DFT results

RPBE//r2SCAN+rVV10 predicts that the reaction Al(acac)2* + F* → Al vacancy + AlF(acac)2(g) at a top Al atom (originally bonded to 3 F and 3 O) on fluorinated α-Al2O3(0001) with 10.2 F/nm² (in a rebuilt form of the surface, 1.37 nm² cell) (remark: not checked against measurements; crowded by its periodic images; the starting site has a lower form; the surface has many rebuilt forms, and lower ones may exist) has an energy to desorb the etch product of 2.25 eV.